scalar-relativistic ωB97M-V predicts that a single gas-phase pair of neutral Ne and W atoms (lowest state identified, atoms colliding head-on, vs. initial relative kinetic energy) (remark: not checked against measurements; lacks spin-orbit coupling, which matters here) has an apsis of the collision at 1 eV of 2.049 Å, an apsis of the collision at 3 eV of 1.734 Å, an apsis of the collision at 10 eV of 1.466 Å, an apsis of the collision at 30 eV of 1.223 Å, an apsis of the collision at 100 eV of 0.942 Å and an apsis of the collision at 300 eV of 0.718 Å.

scalar-relativistic CCSD(T) predicts that a single gas-phase pair of neutral In and Pb atoms (lowest state identified, atoms colliding head-on, vs. initial relative kinetic energy) (remark: not checked against measurements) has an apsis of the collision at 300 eV of 1.036 Å.

scalar-relativistic CCSD(T) predicts that a single gas-phase pair of neutral Sr and Nb atoms (lowest state identified, atoms colliding head-on, vs. initial relative kinetic energy) (remark: not checked against measurements; less sure, as one determinant describes the pair poorly) has an apsis of the collision at 1 eV of 2.210 Å.

scalar-relativistic Hartree-Fock predicts that an isolated pair of neutral N and Xe atoms (lowest electronic state found, head-on collision, by centre-of-mass energy) (remark: not checked against measurements) has an apsis of the collision at 1000 eV of 0.4617 Å and an apsis of the collision at 3000 eV of 0.2944 Å.

scalar-relativistic Hartree-Fock gives an isolated pair of neutral O and Ne atoms (lowest electronic state found, head-on collision, by centre-of-mass energy) (remark: not checked against measurements) an apsis of the collision at 1 eV of 1.817 Å, an apsis of the collision at 3 eV of 1.551 Å, an apsis of the collision at 10 eV of 1.134 Å, an apsis of the collision at 30 eV of 0.855 Å, an apsis of the collision at 100 eV of 0.630 Å and an apsis of the collision at 300 eV of 0.4515 Å.

scalar-relativistic LDA gives a single gas-phase pair of neutral Ti and Tc atoms (lowest state identified, atoms colliding head-on, vs. initial relative kinetic energy) (remark: not checked against measurements) an apsis of the collision at 1 eV of 1.415 Å, an apsis of the collision at 3 eV of 1.385 Å, an apsis of the collision at 10 eV of 1.310 Å, an apsis of the collision at 30 eV of 1.182 Å, an apsis of the collision at 100 eV of 0.987 Å and an apsis of the collision at 300 eV of 0.794 Å.

scalar-relativistic LDA predicts that an isolated pair of neutral Kr and Nb atoms (lowest electronic state found, head-on collision, by centre-of-mass energy) (remark: not checked against measurements) has an apsis of the collision at 1000 eV of 0.635 Å and an apsis of the collision at 3000 eV of 0.457 Å.

scalar-relativistic ωB97M-V gives an isolated pair of neutral O and La atoms (lowest electronic state found, head-on collision, by centre-of-mass energy) (remark: not checked against measurements) an apsis of the collision at 1000 eV of 0.4756 Å.

scalar-relativistic Hartree-Fock predicts that a single gas-phase pair of neutral Be and Al atoms (lowest state identified, atoms colliding head-on, vs. initial relative kinetic energy) (remark: not checked against measurements) has an apsis of the collision at 1 eV of 1.839 Å, an apsis of the collision at 3 eV of 1.595 Å, an apsis of the collision at 10 eV of 1.272 Å, an apsis of the collision at 30 eV of 0.915 Å, an apsis of the collision at 100 eV of 0.617 Å and an apsis of the collision at 300 eV of 0.4165 Å.

scalar-relativistic PBE0 gives a single gas-phase pair of neutral He and O atoms (lowest state identified, atoms colliding head-on, vs. initial relative kinetic energy) (remark: not checked against measurements) an apsis of the collision at 1000 eV of 0.1225 Å and an apsis of the collision at 3000 eV of 0.0556 Å.

scalar-relativistic r²SCAN gives an isolated pair of neutral C and P atoms (lowest electronic state found, head-on collision, by centre-of-mass energy) (remark: not checked against measurements) an apsis of the collision at 1 eV of 1.202 Å, an apsis of the collision at 3 eV of 1.165 Å, an apsis of the collision at 10 eV of 1.076 Å, an apsis of the collision at 30 eV of 0.931 Å, an apsis of the collision at 100 eV of 0.691 Å and an apsis of the collision at 300 eV of 0.4738 Å.

scalar-relativistic PBE0 gives a single gas-phase pair of neutral Hf and Pb atoms (lowest state identified, atoms colliding head-on, vs. initial relative kinetic energy) (remark: not checked against measurements; lacks spin-orbit coupling, which matters here) an apsis of the collision at 1 eV of 2.126 Å, an apsis of the collision at 3 eV of 2.023 Å, an apsis of the collision at 10 eV of 1.824 Å, an apsis of the collision at 30 eV of 1.581 Å and an apsis of the collision at 100 eV of 1.286 Å.

scalar-relativistic ωB97M-V gives a single gas-phase pair of neutral Mn and W atoms (lowest state identified, atoms colliding head-on, vs. initial relative kinetic energy) (remark: not checked against measurements) an apsis of the collision at 300 eV of 0.838 Å, an apsis of the collision at 1000 eV of 0.634 Å and an apsis of the collision at 3000 eV of 0.4586 Å.

scalar-relativistic ωB97M-V gives a single gas-phase pair of neutral Sb and Hg atoms (lowest state identified, atoms colliding head-on, vs. initial relative kinetic energy) (remark: not checked against measurements) an apsis of the collision at 1 eV of 2.370 Å, an apsis of the collision at 3 eV of 2.101 Å, an apsis of the collision at 10 eV of 1.828 Å, an apsis of the collision at 30 eV of 1.570 Å, an apsis of the collision at 100 eV of 1.287 Å and an apsis of the collision at 300 eV of 1.033 Å.

scalar-relativistic LDA predicts that a single gas-phase pair of neutral Mg and Ag atoms (lowest state identified, atoms colliding head-on, vs. initial relative kinetic energy) (remark: not checked against measurements) has an apsis of the collision at 1000 eV of 0.513 Å and an apsis of the collision at 3000 eV of 0.3433 Å.

scalar-relativistic CCSD(T) gives an isolated pair of neutral C and Ta atoms (lowest electronic state found, head-on collision, by centre-of-mass energy) (remark: not checked against measurements; lacks spin-orbit coupling, which matters here) an apsis of the collision at 1 eV of 1.341 Å, an apsis of the collision at 3 eV of 1.299 Å, an apsis of the collision at 10 eV of 1.198 Å, an apsis of the collision at 30 eV of 1.046 Å and an apsis of the collision at 100 eV of 0.835 Å.

scalar-relativistic PBE0 gives an isolated pair of neutral F and Se atoms (lowest electronic state found, head-on collision, by centre-of-mass energy) (remark: not checked against measurements) an apsis of the collision at 1000 eV of 0.4244 Å and an apsis of the collision at 3000 eV of 0.2772 Å.

scalar-relativistic r²SCAN gives a single gas-phase pair of neutral Ca and Cs atoms (lowest state identified, atoms colliding head-on, vs. initial relative kinetic energy) (remark: not checked against measurements) an apsis of the collision at 1000 eV of 0.611 Å and an apsis of the collision at 3000 eV of 0.4206 Å.

scalar-relativistic MP2 predicts that a single gas-phase pair of neutral V and Pt atoms (lowest state identified, atoms colliding head-on, vs. initial relative kinetic energy) (remark: not checked against measurements; lacks spin-orbit coupling, which matters here; far from CCSD(T), as second order isn't enough) has an apsis of the collision at 1 eV of 1.587 Å, an apsis of the collision at 3 eV of 1.541 Å and an apsis of the collision at 10 eV of 1.437 Å.

scalar-relativistic CCSD(T) predicts that a single gas-phase pair of neutral Ar and Ta atoms (lowest state identified, atoms colliding head-on, vs. initial relative kinetic energy) (remark: not checked against measurements; lacks spin-orbit coupling, which matters here) has an apsis of the collision at 1 eV of 2.281 Å, an apsis of the collision at 3 eV of 1.989 Å, an apsis of the collision at 10 eV of 1.682 Å, an apsis of the collision at 30 eV of 1.393 Å and an apsis of the collision at 100 eV of 1.085 Å.

scalar-relativistic MP2 predicts that a single gas-phase pair of neutral C and Rh atoms (lowest state identified, atoms colliding head-on, vs. initial relative kinetic energy) (remark: not checked against measurements) has an apsis of the collision at 3000 eV of 0.2617 Å.

scalar-relativistic r²SCAN predicts that a single gas-phase pair of neutral Zr and Nb atoms (lowest state identified, atoms colliding head-on, vs. initial relative kinetic energy) (remark: not checked against measurements) has an apsis of the collision at 1000 eV of 0.656 Å and an apsis of the collision at 3000 eV of 0.4681 Å.

scalar-relativistic MP2 gives a single gas-phase pair of neutral S and Mo atoms (lowest state identified, atoms colliding head-on, vs. initial relative kinetic energy) (remark: not checked against measurements; less sure, as one determinant describes the pair poorly) an apsis of the collision at 1 eV of 1.652 Å.

scalar-relativistic Hartree-Fock predicts that a single gas-phase pair of neutral Na and V atoms (lowest state identified, atoms colliding head-on, vs. initial relative kinetic energy) (remark: not checked against measurements) has an apsis of the collision at 1000 eV of 0.4119 Å and an apsis of the collision at 3000 eV of 0.2579 Å.